DFT results

We ran r2SCAN on Br-doped Σ5 (310)[001] symmetric tilt grain boundary of bcc Mo (substituting for Mo 1.2 Å from the boundary plane, one solute atom per 0.78 nm²) (remark: this method missed its lab check) and found that its E_seg relative to a substitutional site in bulk Mo (negative if bound) is -1.45 eV.